DFT results

We ran MACE-MPA-0 (machine-learned potential) on Ir5V (space group P4/mmm, #123) and found that its lowest optical phonon frequency at Γ (imaginary shown as negative) is 65.63 cm⁻¹.